Calculated properties

With r²SCAN, we obtain for an O atom (bonded to 1 In and 2 Ga; 2.89 Å from the defect) at an O vacancy (charge +2; the missing O was bonded to 1 In, 1 Ga and 1 Zn; nearest metals In at 2.2 Å, Zn at 2.7 Å, Ga at 2.8 Å, Zn at 3.0 Å and Zn at 3.2 Å) in a-InGaZnO₄ at a low density of 5.24 g/cm³ (remark: not checked against measurements; a learned potential made the glass; without the cell's charged background, about 0.2 eV higher per unit of positive charge; with the core hole its sign may differ) an initial-state O 1s binding energy relative to the average for oxygen in the defect-free film of 0.52 eV and a change in the atom's initial-state O 1s binding energy on introducing the defect of -0.14 eV.